Computed values

r2SCAN+rVV10 predicts that the band of the O-H stretch of hydrogen-bonded OH bonded to two Hf (the lower in wavenumber of 2 such; one mode per cell) at the reacting site after the step O-H* + MoO2Cl2 → O-MoO2Cl* + HCl on hydroxylated (001) face of monoclinic-phase HfO2 with bridge-bonded OH at an areal density of 7.6 nm⁻² (1.1 nm² cell) (remark: such values missed their lab check in r2SCAN+rVV10; the product may have lower forms) has a harmonic frequency of 3025 cm⁻¹ and a harmonic wavenumber ν̃ of the deuterated analogue (D instead of H) of 2206 cm⁻¹.

PBEsol on HSE06 geometries gives Zr on Si's site next to interstitial O in α-quartz SiO2 [P3221] (charge +1, spin 1/2, about C1 symmetry, nucleus: O with 1 O at 1.31 Å and 1 Si at 1.71 Å, 1.31 Å from the atom with the most spin) a ¹⁷O Fermi contact term of -17.1 MHz, an anisotropic ¹⁷O hyperfine coupling constant b (A∥ = a + 2b) of -59.6 MHz, an e²qQ/h for ¹⁷O of -12.2 MHz and an atomic spin population (Voronoi partitioning) of 0.340 electrons.

harmonic transition-state theory on rev-vdW-DF2 predicts that the reaction CH3OH* → CH3* + OH* on Ru(0001) precovered with 3.1 Me-amd per nm² (1.59 nm² cell, Me-amd: N,N'-dimethylacetamidinate) (remark: this method missed its lab check on clean surfaces' barriers; the barrier may be too low, as DFT didn't follow the whole path) has a log₁₀ of the forward rate constant k_f (s⁻¹) at 200 °C of -3.2, a log₁₀ of the forward rate constant k_f (s⁻¹) at 300 °C of -0.6, a log₁₀ of the forward rate constant k_f (s⁻¹) at 400 °C of 1.3, a log10 k_b (s⁻¹ per site, unit coverages) at 300 °C of -6.1 and a log10 of the reactive sticking probability at 300 °C, assuming no blocking by the layer of -13.6.

r2SCAN+rVV10 predicts that an individual Fe adatom on the (2×1) reconstruction of Si(100) with all dimer atoms singly H-terminated (remark: the adatom is metastable, as it's lower once it enters or rearranges the surface; it lies within the top layers, so is no ordinary adatom) has a minimum adatom–Si distance in the ground-state adsorption geometry of 2.15 Å, a height h at the preferred adsorption site, above the top atom of the clean surface of -1.69 Å, a Bader charge in the most favourable adsorption site of -0.34 e and an adatom spin moment magnitude (Hirshfeld) at the preferred adsorption site of 1.49 Bohr magnetons.

HSE06 predicts that interstitial Ni (Ni_i) in alpha-alumina [R-3c] (charge +3, spin 1/2, about Ci symmetry, nucleus: Al with 6 O at 1.82 to 2.06 Å, 3.72 Å from the atom with the most spin, mean of 2 alike) has an aluminum-27 nuclear quadrupole coupling eQV_zz/h of 3.26 MHz, a η_EFG of 0.80, an atomic spin population (Voronoi partitioning) of 0.003 electrons, a PAW-sphere p spin population of the atom of 0.001 electrons and a d-orbital spin population in the atom's PAW sphere of 0.001 electrons.

PBEsol gives a 6-atom Ir cluster on bare monoclinic ZrO2(-111) (lowest form found, unreacted with the surface) (remark: the same calculation in r2SCAN+rVV10 missed its lab check) an energy per metal atom referenced to the bulk phase of the metal of 2.47 eV and a per-atom atomisation energy of the adsorbed cluster into gas-phase atoms, leaving the clean slab of 5.90 eV.